First-principles data

Q: What does r²SCAN give for neutral oxygen in an interstitial position in tetragonal MnNi₁₄As in P4/mmm (32-atom cell)?
A: The electronic density of states near the Fermi level (within about 0.4 eV) is 0.999 states/eV per atom, the spin polarization around the Fermi energy is -62.37 %, the net spin magnetization integrated over the cell is 25.35 μ_B and the largest local spin magnetic moment μ_spin is 3.674 μ_B.

Q: What does MACE-MPA-0 (machine-learned potential) give for a manganese-on-copper substitution in tetragonal CaCuSn in P4/nmm (1 in 8)?
A: The energy of substitution is 0.49 eV.

Q: What does GGA-PBEsol give for tetragonal CuGa₃As₂Te₂ in P4̄m2?
A: The V/N is 24.7 A^3/atom.

Q: What does PBEsol+SOC give for the (110) face of thortveitite-type Mn₂As₂O₇ (10.4 Å film) (remark: not the ground state; doubtful: it includes the strain energy of another functional's geometry)?
A: The E_surf is 0.43 J/m2.

Q: What does HSE give for the (110) surface of HfZrGa2 in I41md (5.4 Å film)?
A: The theoretical band gap is 0.00 eV.

Task: estimate the r²SCAN result for the (110) face of orthorhombic Mo₂RhNi in Pmmm (6.6 Å film).
Answer: mean NN distance 2.564 angstrom, vertical distance between the film's topmost and bottommost nuclei 4.354 angstrom and closest atom–atom distance 2.475 angstrom

Task: estimate the r2SCAN+SOC result for a neutral barium vacancy in tetragonal BaAgIn₆ in P4/mmm (32-atom cell, from the pure elements) (remark: doubtful).
Answer: formation enthalpy 3.15 eV

Task: estimate the r2SCAN+SOC result for the (010) surface of Zr2Ti3N5 in Immm (6.6 Å film).
Answer: vacuum work function 2.48 eV

Task: estimate the GGA-PBEsol result for the (101) face of tetragonal ZrW₄Mo₅ in P4/mmm (9.3 Å film).
Answer: electronic density of states near the Fermi level (within about 0.2 eV) 0.921 states/eV per atom

Q: What does GGA-PBEsol give for a neutral copper vacancy (next to 2 In and 6 Sn) in trigonal AuCuInSn₃ in P3m1 (36-atom cell)?
A: The electronic density of states near the Fermi level (within about 0.4 eV) is 0.419 states/eV per atom.

Task: estimate the r2SCAN+D3(BJ)-ATM+SOC result for a nanosheet of rhombohedral LaHCl₂ in R3m (1 layer).
Answer: E_form -2.13 eV/atom

Task: estimate the GGA-PBEsol result for monoclinic NiPtLi₁₂ in P2/m.
Answer: E_form -0.06 eV/atom